Computed values

| formula | symmetry | functional | energy of mixing from BaSrSi and BaSrGe in the F-43m structure [meV/atom] |
|---|---|---|---|
| cubic Sr4Ba4SiGe3 | P-43m | GGA-PBEsol | 0.063 |